DFT results

tetragonal Ge2MoTi2 (space group P4/mbm, tetragonal) by r2SCAN -> ΔE_f -0.59 eV atom⁻¹
tetragonal As2Ca4S (space group I-42d, tetragonal) by HSE06 -> computed E_g (direct) 2.38 eV
AuCu3-type Al3Pu by r2SCAN -> theoretical density 7.00 g cm⁻³, energy relative to competing phases 20 meV/atom, cohesive energy of the solid 3.87 eV atom⁻¹, N(E_F) 0.80 per eV per atom [observed: density 6.862 g/cm³ (cubic, form stable above 1483 K, X-ray density)]
hexagonal NbRh6Zr (space group P63/mmc, hexagonal), (10-11) slab by r2SCAN -> surface energy γ 2.48 J m⁻²
tetragonal AgGa5S8 (space group P-42m, tetragonal) by Boltzmann equation in the hybrid HSE06 -> fractional contribution of the wave-like channel to κ_ph at room temperature (BTE, HSE06 force constants) 3.57 %, κ_L,max/κ_L,min at room temperature (HSE06, BTE) 3.05, smallest eigenvalue of the HSE06 κ_l tensor at room temperature 1.76 W/mK, mean ratio of phonon linewidth to phonon frequency at room temperature from the Boltzmann equation with HSE06 force constants 1.85 %, HSE06-BTE ⟨κ_l⟩ at room temperature 4.17 W/mK
BaSi6N8 (space group Imm2) by r²SCAN+rVV10 -> G-modulus 115 GPa, E-modulus 283 GPa
Ba2In2O5 (space group Ima2), temperature: 300, mass of: In, mass: 45.0 by Boltzmann equation in r²SCAN, with In's mass set to 45 -> relative coherence contribution to the lattice thermal conductivity at room temperature (BTE, r2SCAN, one element's mass changed) 15.28 %, four-phonon contribution to the total scattering rate of heat-carrying phonons at room temperature with one element's mass modified (BTE, r2SCAN) 8.1 %, phonon mean free path at 50% cumulative lattice thermal conductivity at room temperature (BTE, r2SCAN, one element's mass changed) 38.7 nm, lattice thermal conductivity along the a axis at room temperature from the Boltzmann transport equation in r2SCAN with the atomic mass of one element changed 2.95 W/mK, b-axis lattice thermal conductivity at room temperature (BTE, r2SCAN) with the atomic mass of one element changed 2.99 W/mK, phonon thermal conductivity in the c direction at room temperature from the BTE with r2SCAN force constants and one element assigned a different mass 3.40 W/mK
NaBaCe2(CO3)4F (space group P63/mmc) by r²SCAN+U -> ΔE_f -2.61 eV atom⁻¹
cubic AlIn3P4 (space group P-43m, cubic), temperature: 900, bands: hse06, doping: 19 by Boltzmann transport at a constant relaxation time (r²SCAN's bands fitted to HSE06's, with spin-orbit coupling) -> thermoelectric power from the band structure alone for 10¹⁹ electrons/cm³ at 900 K -260 μV K⁻¹, m*_cond (10¹⁹ electrons/cm³, 900 K) 0.25 m0, n-type complexity factor N_v*K* at 900 K and n = 10¹⁹ cm⁻³ 1.0, peak thermoelectric power factor (PF) for electrons at 900 K with a constant relaxation time of 10 fs 88.3 μW/(cm K²), maximum n-type power factor along the best axis at 900 K (τ = 10 fs) 88.3 μW/(cm K²), thermoelectric power factor (PF) anisotropy ratio, best/worst axis, with electron doping optimized for the best axis (T = 900 K) 1.0
orthorhombic BaMg4Si2 (space group Cmmm, orthorhombic) by r2SCAN -> theoretical density 2.91 g cm⁻³, energy relative to competing phases 35 meV/atom, cohesive energy of the solid 2.87 eV atom⁻¹, N(E_F) 0.28 per eV per atom
monoclinic ScTe4Y2 (space group C2/m, monoclinic) by r2SCAN (remark: the magnetic order is undecided) -> largest atom-resolved magnetic moment 0.30 μ_B, saturation magnetic polarisation J_s 0.00 T, magnitude of the spin polarization at the Fermi level 0.00 %, energy of the lowest non-ferromagnetic order relative to the ferromagnetic state -5 meV per magnetic atom
rhombohedral CdF6Ir (space group R-3, rhombohedral) by r2SCAN -> ω_max(Γ) without LO-TO splitting 626 cm⁻¹, fraction of the total IR intensity in the strongest line 53 %, I_IR of the most intense line 1015 km/mol per formula unit, total integrated infrared absorption intensity per unit volume 17.30 km/mol per Å³, position of the strongest IR band 546 cm⁻¹